titanium monosilicide (TiSi), thin film exposing the (010) face, ca. 8 Å thick, outermost titanium exchanged for hafnium by PBEsol -> mean nearest-neighbour distance 2.631 Å, geometric thickness (center to center of the outermost atoms) 6.694 Å, minimum distance d<sub>min</sub> from a substitution site to any atom in the rest of the slab 2.637 Å
SrAgBi [F-43m], (110) surface, 10.0 Å film by r²SCAN -> mean nearest-neighbour distance 2.988 Å, slab thickness d between the centres of the outermost atoms 9.001 Å, shortest interatomic distance 2.757 Å
Sc<sub>3</sub>Ru<sub>2</sub>Ga(110) slab [P4/mmm], d<sub>slab</sub> = 9.1 Å by r²SCAN -> mean nearest-neighbour distance 2.725 Å, slab thickness d between the centres of the outermost atoms 7.022 Å, shortest interatomic distance 2.625 Å
CoCu2 [I4/mmm], (001) surface, 16.5 Å film by PBEsol -> mean nearest-neighbour distance 2.452 Å, slab thickness d between the centres of the outermost atoms 14.58 Å, shortest interatomic distance 2.452 Å
Ba<sub>3</sub>Pd<sub>4</sub>Zn<sub>4</sub>(100) slab [I-43m], d<sub>slab</sub> = 7.9 Å by r²SCAN -> mean nearest-neighbour distance 2.695 Å, slab thickness d between the centres of the outermost atoms 6.910 Å, shortest interatomic distance 2.418 Å
lapieite (CuNiSbS<sub>3</sub>), (001) surface, d<sub>slab</sub> = 12.1 Å by HSE06 -> mean nearest-neighbour distance 2.275 Å, slab thickness d between the centres of the outermost atoms 10.45 Å, shortest interatomic distance 2.228 Å
Mn<sub>2</sub>TiS<sub>4</sub>(010) slab [Cm], d<sub>slab</sub> = 6.4 Å by PBEsol -> mean nearest-neighbour distance 2.240 Å, slab thickness d between the centres of the outermost atoms 5.755 Å, shortest interatomic distance 2.150 Å
Ca<sub>3</sub>Pd<sub>2</sub>In<sub>3</sub>Ge(10-10) slab [P-62m], d<sub>slab</sub> = 19.7 Å by r²SCAN -> mean nearest-neighbour distance 2.882 Å, slab thickness d between the centres of the outermost atoms 18.28 Å, shortest interatomic distance 2.710 Å